Computed values

Sr$_{3}$Si$_{2}$As$_{4}$ (#15) by r²SCAN+rVV10 => density 4.27 g/cm³, energy above competing phases -55 meV/atom, cohesive energy 4.09 eV/atom
LaCu2Sb2 (Cmcm) by r²SCAN => density 7.54 g/cm³, energy above competing phases 53 meV/atom, cohesive energy 3.98 eV/atom, states at Fermi level 0.25 per eV per atom
CuC$_{3}$N$_{3}$H$_{4}$Cl (#2) by r²SCAN+rVV10 => density 2.33 g/cm³, energy above competing phases 238 meV/atom, cohesive energy 4.48 eV/atom
Li$_{2}$Sr$_{2}$Zn$_{15}$ (#166) by r²SCAN => density 6.14 g/cm³, energy above competing phases 17 meV/atom, cohesive energy 1.74 eV/atom, states at Fermi level 0.28 per eV per atom
YTa$_{3}$O$_{9}$ (#11) by LDA => density 8.29 g/cm³, energy above competing phases 13 meV/atom
MgHgSe$_{2}$ (#31) by r²SCAN+rVV10 => density 5.79 g/cm³, energy above competing phases 35 meV/atom, cohesive energy 2.82 eV/atom
LiNiO2 (C2/m) by r²SCAN+U+rVV10 => density 4.90 g/cm³ [measured: LiNiO2 (R-3m): density 4.8 g/cm³]
Mn$_{5}$Os$_{3}$ (#38), no spin by r²SCAN => density 14.78 g/cm³, cohesive energy 4.77 eV/atom, states at Fermi level 0.999 per eV per atom